[HSE06 with spin–orbit coupling] Ag4TiSe4 (space group I-42m), electrons: Seebeck coefficient at 300 K (doping 1e+18 per cm³) = -607 μV/K, Seebeck coefficient at 300 K (doping 1e+19 per cm³) = -410 μV/K, Seebeck coefficient at 300 K (doping 1e+20 per cm³) = -219 μV/K, Seebeck coefficient at 300 K (doping 1e+21 per cm³) = -56 μV/K
[r²SCAN] Cu2MgSiSeS3 (space group Cm, no. 8): rms displacement along one axis at 0 K (Cu) = 0.053 Å, rms displacement along one axis at 0 K (Mg) = 0.062 Å, rms displacement along one axis at 0 K (Si) = 0.048 Å, rms displacement along one axis at 0 K (Se) = 0.042 Å, rms displacement along one axis at 0 K (S) = 0.050 Å
[r²SCAN] BiP4O12 (space group C2/c, no. 15): energy of formation = -2.04 eV per atom
[r2SCAN+rVV10] Cs3K2AuBi2 (space group R-3m, no. 166), Mössbauer signal from 197Au nuclei: quadrupole splitting (Au) = -4.88 mm/s, field gradient Vzz (Au) = -46.0 ×10²¹ V/m², field gradient's asymmetry (Au) = 0.00
[r²SCAN] GdLuHg2 (space group P4/mmm, no. 123): field gradient Vzz (Gd) = -2.12 ×10²¹ V/m², quadrupole coupling size (Gd) = 65.0 MHz, highest NQR line (Gd) = 32.5 MHz
[r2SCAN with spin–orbit coupling] Mn2Pt3Zn (space group P4/mmm, no. 123): orbital moments (spins along c, Mn) = 0.029 μB, orbital moments (spins along a, Mn) = 0.022 μB
[r2SCAN with spin–orbit coupling] ScNi7 (space group P-6m2, no. 187): magnetic anisotropy constant = 0.31 MJ/m³, magnetic anisotropy energy = 0.025 meV per magnetic atom, magnetic anisotropy field = 1.7 T, magnetic hardness parameter = 1.39, bound on the energy product = 40 kJ/m³
[r²SCAN] BaIr2Sn2 (space group I4/mmm, no. 139), Mössbauer signal from 193Ir nuclei: quadrupole splitting (Ir) = -0.14 mm/s
[r²SCAN] La4AgAl (space group P21/m, no. 11): shear modulus = 11.3 GPa, Young's modulus = 30.9 GPa, Poisson ratio = 0.37, universal anisotropy index = 3.9
[r²SCAN] WPt2Au (space group P4/mmm, no. 123): field gradient Vzz (W) = 3.91 ×10²¹ V/m², field gradient Vzz (Pt) = 2.30 ×10²¹ V/m², field gradient's asymmetry (Pt) = 0.00, field gradient Vzz (Au) = 11.3 ×10²¹ V/m², field gradient's asymmetry (Au) = 0.00
[r2SCAN+rVV10] RbAuGeS3 (space group C2/m, no. 12): field gradient Vzz (Au) = -57.5 ×10²¹ V/m², field gradient's asymmetry (Au) = 0.02
[r2SCAN+rVV10 with HSE06 band edges] Bi2Te2Se (0001)/SrSe (100) (remark: this method missed its lab check): valence offset (film less substrate) = -0.27 eV, conduction offset (film less substrate) = -2.97 eV
[r2SCAN with spin–orbit coupling] MnPd4Al3 (space group R-3m, no. 166): orbital moments (spins along c, Mn) = 0.009 μB, orbital moments (spins along a, Mn) = 0.011 μB
[r2SCAN with spin–orbit coupling] Ba2MgBiSb (space group Cmc21, no. 36) (remark: The undoped crystal's own electrons and holes change the coefficient by 10 μV/K or more up to 10¹⁸ per cm³ at 900 K, and the second set's often at heavier doping and lower temperature too. Those values hang on the gap, and on giving electrons and holes the same relaxation time. r2SCAN usually makes a gap too narrow. HSE06 gives these bands a gap of 0.82 eV): undoped Seebeck coefficient (a, 300 K) = -288 μV/K, undoped Seebeck coefficient (b, 300 K) = 473 μV/K
[r2SCAN with spin–orbit coupling] Hf2Fe3Ir (space group R-3m, no. 166): magnetic anisotropy constant = -0.78 MJ/m³, magnetic anisotropy energy = -0.15 meV per magnetic atom
[r2SCAN with spin–orbit coupling] Sr4Nb2O9 (space group P63/m, no. 176), negative charge carriers (e⁻): highest power factor over relaxation time (600 K) = 7.9 ×10¹⁰ W/(m K² s), highest power factor over relaxation time (900 K) = 7.6 ×10¹⁰ W/(m K² s)
[r2SCAN with HSE06 band edges] Bi25GaO39 (space group P1, no. 1), substitutional tin impurity at the bismuth site (SnBi), on the 1a site, fractional coordinates 0.25, 0.07, 0.58: zero phonon line (electron capture at charge 0) = 2.14 eV, relaxation energy (electron capture at charge 0) = 0.76 eV, mean phonon energy (electron capture at charge 0) = 51 meV, lower bound on the Huang Rhys factor (electron capture at charge 0) = 14.9, classical barrier to nonradiative capture (electron capture at charge 0) = 0.63 eV, emission peak if radiative (electron capture at charge 0) = 1.38 eV
[r²SCAN] LaScAu (space group P4/nmm, no. 129), Mössbauer signal from 197Au nuclei: quadrupole splitting (Au) = 1.26 mm/s, field gradient Vzz (Au) = 11.9 ×10²¹ V/m², field gradient's asymmetry (Au) = 0.00
[r2SCAN+rVV10] YH2 (110)/LaSb5O12 (10-14) interface (remark: this method failed a lab check: work of separation): work of separation = 3.81 J/m²
[r²SCAN] Ba2Au4Ge5 (space group Fmmm, no. 69), Mössbauer signal from 197Au nuclei: quadrupole splitting (Au) = -1.60 mm/s, field gradient Vzz (Au) = -13.6 ×10²¹ V/m², field gradient's asymmetry (Au) = 0.83
[r²SCAN] Sr2AuSn (space group P21/m, no. 11), Mössbauer signal from 197Au nuclei: quadrupole splitting (Au) = 4.23 mm/s, field gradient Vzz (Au) = 36.5 ×10²¹ V/m², field gradient's asymmetry (Au) = 0.76
[r2SCAN with HSE06 band edges] hexagonal RbMgF3, fluorine self-interstitial (F_i), in the growth environment that most promotes this defect: formation energy with Fermi level in mid gap = 0.86 eV
[r²SCAN] CsTeF6 (space group R-3m, no. 166): energy above hull = 70 meV/atom, cohesive energy = 3.43 eV/atom, density = 3.98 g/cm³, formation energy with spin-orbit coupling = -2.392 eV/atom
[r2SCAN+rVV10] Cu3TaS4 (110)/AlAs (110) interface: work of separation = 0.72 J/m², interface dipole = 1.45 eV
[r2SCAN with spin–orbit coupling] ZrMnAu6 (space group C2/m, no. 12): magnetic anisotropy constant = 0.16 MJ/m³, magnetic anisotropy energy = 0.14 meV per magnetic atom
[r2SCAN with spin–orbit coupling] Li2GdYF8 (space group I-4, no. 82): orbital moments (spins along c, Gd) = 0.014 μB, orbital moments (spins along a, Gd) = 0.014 μB
[r²SCAN] Ba2Pd2Au (space group C2/m, no. 12): field gradient Vzz (Au) = 30.4 ×10²¹ V/m², field gradient's asymmetry (Au) = 0.09, quadrupole coupling size (Au) = 402 MHz, highest NQR line (Au) = 201 MHz
[r²SCAN] LiPdPt6 (space group Fm-3m, no. 225): field gradient Vzz (Pt) = 7.71 ×10²¹ V/m², field gradient's asymmetry (Pt) = 0.11
[r²SCAN] SrAu2F8 (space group I-4, no. 82), Mössbauer signal from 197Au nuclei: quadrupole splitting (Au) = -1.97 mm/s, field gradient Vzz (Au) = -18.5 ×10²¹ V/m², field gradient's asymmetry (Au) = 0.20
[r2SCAN with HSE06 band edges] alpha-quartz SiO2, substitutional gallium impurity at the silicon site (GaSi), in the growth environment that most promotes this defect (remark: further charges may be stable): formation energy with Fermi level in mid gap = 0.69 eV
[r²SCAN] TaNb2Sn (space group P42/mmc, no. 131): lowest plasmon = 18.80 eV, width of hyperbolic range = 0.00 eV
[r2SCAN with HSE06 band edges] frankdicksonite (BaF2), substitutional sulfur impurity at the fluorine site (SF), in the growth environment that most promotes this defect (remark: further charges may be stable): formation energy with Fermi level at valence band top (charge +3) = -6.12 eV, formation energy with Fermi level at valence band top (charge +2) = -3.65 eV, formation energy with Fermi level at valence band top (charge +1) = -0.79 eV